Zr5TiO6 [P-6]
functional: WC
remark: doubtful: it includes the strain energy of another functional's geometry
TiO–ZrO mixing energy (P6̄2m endmembers as reference): 21.48 meV per atom